Simulation summary

## SrRuRhSi2 (I-4m2, tetragonal)
r²SCAN results
E_f: -0.88 eV per atom

## AgCuFe2Te4 (I-42m, tetragonal)
r²SCAN results
E_f: -0.12 eV per atom

## BaFeH8 (I-4m2, tetragonal)
r²SCAN results
E_f: -0.23 eV per atom

## V7O8 (C2/m, monoclinic)
r²SCAN+U results
maximum local magnetic moment: 2.09 μ_B
saturation magnetization: 0.00 T
energy by which FM order is favored over the best competing order: -231.3 meV per magnetic atom

## (H3O)4K3Li(SO4)4 (Pc)
r²SCAN+rVV10 results
magnetization M: 0.00 μB/atom

## TlCl3 (C2/c)
r²SCAN results
density: 3.88 g cm⁻³
formation energy ΔE_cp relative to the most competing phases: 38 meV atom⁻¹
crystal binding energy relative to isolated atoms: 2.33 eV per atom
experimental value: TlCl3 (C2/m): density 4.7 g/cm³ (298 K), cohesive energy 209 kcal/mol (298 K)

## TaV2Al3B3 (Cmcm, orthorhombic)
PBE results
atomic volume: 11.6 Å3/atom

## CsNiO2 (Cmce)
r²SCAN results
density: 4.94 g cm⁻³
crystal binding energy relative to isolated atoms: 4.01 eV per atom

## Ac2FeAlO6 (Fm-3m, cubic)
r²SCAN+U results
magnetization M: 0.00 μB/atom

## rutile VO2 (P42/mnm), double counting: following, kelvin: 600
PBEsol+DMFT at 600 K, paramagnetic results
DMFT gap in the paramagnetic phase: 0.0 eV
DMFT quasiparticle mass enhancement m*/m_b: 2.1
DMFT electronic specific heat coefficient per formula unit: 21.7 mJ/(mol K²)
largest screened local moment along one axis from paramagnetic DMFT: 0.7 μ_B
largest instantaneous local magnetic moment along one axis from DMFT: 1.57 μ_B
experimental value: VO2 (P21/c): optical gap 0.6 eV (threshold of d-d transitions, optical absorption)

## Sc2PtSn2 (Immm)
r²SCAN results
atomic volume: 21.9 Å3/atom

## BeMnF4 (I41/amd, tetragonal)
r²SCAN results
magnetization M: 0.00 μB/atom